[DFT-r2SCAN] C11b MoSi2(110) / CsCl-type RhAl(110) junction, bottom layer named first, 8:11 surface-cell coincidence, residual strain ≤ 2.2%, close-packed rows at 13° to those of the preceding crystal (remark: an idealized interface): net Bader charge per unit area of the lower MoSi₂ = -0.8 e/nm², Bader net charge per unit area, upper RhAl = 0.8 e/nm²